DFT results

HSE06 hybrid DFT predicts that Ca on Zr's site next to Cl on O's site in monoclinic ZrO2 (P21/c) (charge 0, spin 1/2, on the O site with 3 Zr at a mean 2.09 Å, about C1 symmetry) (remark: this charge is never the stable one) has a net spin on all the Ca atoms of 0.00 electrons, a net spin on all the Cl atoms of 0.13 electrons, a net spin on all the O atoms of 0.89 electrons and a net spin on all the Zr atoms of -0.02 electrons.
r2SCAN on HSE06 geometries gives the silicon–calcium complex (Si(Y)–Ca(Y)) in cubic O3Y2 (charge -1, spin 1/2, on the Y site with 6 O at a mean 2.28 Å and the Y site with 6 O at a mean 2.28 Å, about C1 symmetry) (remark: this charge is never the stable one) a net spin on all the Ca atoms of 0.00 electrons, a net spin on all the O atoms of 0.38 electrons, a net spin on all the Si atoms of 0.01 electrons and a net spin on all the Y atoms of 0.61 electrons.
r2SCAN on HSE06 geometries predicts that calcium at the gallium position in monoclinic Ga2O3 (charge 0, spin 1/2, on the Ga site with 6 O at a mean 2.00 Å, about C1 symmetry) has a net spin on all the Ca atoms of 0.00 electrons, a net spin on all the Ga atoms of -0.02 electrons and a net spin on all the O atoms of 1.02 electrons.
DD-PBE0 on HSE06 geometries gives the iron–calcium complex (Fe(Ga)–Ca(Ga)) in alpha-GaN (charge +1, spin 5/2, about Cs symmetry) (remark: the ground state is unsure) a net spin on all the Ca atoms of 0.04 electrons, a net spin on all the Fe atoms of 3.52 electrons, a net spin on all the Ga atoms of 0.10 electrons and a net spin on all the N atoms of 1.34 electrons.
HSE06 hybrid DFT gives the copper–calcium complex (Cu(i)–Ca(Hf)) in monoclinic HfO2 (charge 0, spin 1/2, about C1 symmetry) a net spin on all the Ca atoms of 0.00 electrons, a net spin on all the Cu atoms of 0.65 electrons, a net spin on all the Hf atoms of 0.00 electrons and a net spin on all the O atoms of 0.35 electrons.